DFT results

| Crystal | Case | Theory | Near-Fermi-level density of states (DOS, window half-width ≈ 0.2 eV) [states/eV per atom] | E(ε) − E(0) [meV atom⁻¹] | Shearing stress (τ) [GPa] |
|---|---|---|---|---|---|
| A15 V₃Ge | shear strain of +3.6% between the [110] and [001] directions | HISS | 0.771 | 2.141 | 1.628 |